DFT results

Sc2Se (P63/mmc), Cl at the Se position (ClSe), 1 in 8
functional: LDA
energy of substitution: -0.25 eV